Simulation summary

Compound; Symmetry; System; Theory; Remark; Result; measured
Si8C7Ge; #156; -; PBE; -; density of states within about 0.4 eV of the Fermi level 0.108 states/eV per atom; -
hexagonal InFeO3; P63/mmc; -; PW91; -; energy of formation -1.45 eV per atom; -
TaIrCo2; #123; -; revPBE; -; volume 13.3 Å³ per atom; -
RuNiSi2; #4; -1% uniaxial strain parallel to [001]; PBEsol; without LO-TO splitting; top optical phonon 443 cm⁻¹; -
Ge7C; #215; -; PET-MAD-S 1.6 (machine-learned potential); -; "shear modulus (Hill average) 52.28 GPa; Young's modulus (Hill average) 129.2 GPa; elastic constant C11 133.7 GPa; elastic constant C12 55.33 GPa; elastic constant C44 63.42 GPa"; -
Hg2ZnTe3; #44; -; r2SCAN; -; volume 33.0 Å³ per atom; -
AuBiZr2O6; P4/mmm; at 3 GPa; SevenNet-0 (machine-learned potential); -; volume 14.0 Å³ per atom; -
ScInO3; #161; ε_biax = +1% in the (10-10) plane, all other strains zero; RPBE; -; computed band gap 2.40 eV; -
PbSnO2; -; 2D sheet; PBE; doubtful; ionization potential 5.54 eV; -
antifluorite K2Te; -; -; GW (G₀W₀@PBE); -; computed smallest direct gap 4.023 eV; -
Mg2TiGeO6; #146; ε_biax = -3% in the (0001) plane, all other strains zero; HSE06; -; computed smallest direct gap 5.404 eV; -
OsPAs; #31; -; PET-MAD-S 1.6 (machine-learned potential); -; energy of formation -0.45 eV per atom; -
ScGaAl4N6; #8; -; PBEsol; -; mean distance from the Ga site to its 4 nearest neighbours 1.971 Å; -
Pb2TiSnO6; #123; P = 5 GPa; PBEsol; -; hole mass (harmonic mean over directions) 0.449 m_e; -
Ni4TiSiO8; #216; -; PBE+U; -; lattice constant a 8.272 Å; -
CsKSn2Cl6; #123; -; SevenNet-l3i5 (machine-learned potential); -; lowest optical phonon at the zone centre (negative if imaginary) -40.20 cm⁻¹; -
Sc2InAlGaN5; #8; (001)-plane biaxial strain: +1.5%; PBE; -; "longest distance from Ga to its first shell of neighbours 2.158 Å; strain normal to the (001) plane -1.258 %"; -
Mn2TiVO6; #2; -; r2SCAN; -; largest spin moment on one atom 4.490 μB; -
In2GaAl2P5; #8; (001)-plane biaxial strain: -3%; AM05; -; mean electron mass 0.35 electron masses; -
YAlO3; #155; -; PBEsol; -; "lattice constant a 5.335 Å; lattice constant c 13.77 Å; density 4.812 g/cm³; mean distance to the nearest neighbour 2.007 Å; shortest distance from O to its first shell of neighbours 1.966 Å; longest distance from O to its first shell of neighbours 2.133 Å"; YAlO3 (Pnma): density = 5.37 g/cm³ (298 K, Ce-activated)
CrTiCN; #160; (0001)-plane biaxial strain: -1%; SevenNet-l3i5 (machine-learned potential); -; "energy relative to the unstrained cell 2.943 meV/atom; mean in-plane stress, positive in tension -5.057 GPa"; -
Ti8C5; #166; -; r2SCAN; -; computed band gap 0.00 eV; -
Be2HfCo; #225; -; r2SCAN+rVV10; -; computed band gap 0.00 eV; -
Ni3In2Bi2; #12; (100)-plane biaxial strain: +3%; PBEsol; -; volume 19.5 Å³ per atom; -
SiC; Amm2; -; GW (G₀W₀@PBE); -; computed band gap 0.96 eV; SiC (6H, P63mc): band gap = 2.86 eV (298 K, indirect)
CaCr4Zn8; I4/mmm; -; PBE; -; net moment 0.00 μB per atom; -
MgLuIn3Ga3; #115; -; PET-OMat-S (machine-learned potential); -; volume 21.9 Å³ per atom; -
ZnO; #216; ε_biax = -4.5% in the (110) plane, all other strains zero; Tersoff (force field); -; lowest optical phonon at the zone centre (negative if imaginary) 698.9 cm⁻¹; -
Sr2SnRuO6; #87; -; MACE-MPA-0 (machine-learned potential); without LO-TO splitting; top optical phonon 681 cm⁻¹; -
CoAl; R-3m; +1.5% uniaxial strain along [11-20]; PBE; -; net moment 0.32 μB per atom; -
Ba3Au2; #148; -; PBEsol; doubtful; "lattice constant a 9.947 Å; longest distance from Ba to its first shell of neighbours 3.959 Å"; -
Al2SeS; P-3m1; -; PBE+D3(BJ); -; "lowest optical phonon at the zone centre (negative if imaginary) 23.81 cm⁻¹; mean electronic relative permittivity 6.362; long-wavelength refractive index (mean over directions) 2.522; birefringence (extraordinary less ordinary index) -0.333"; -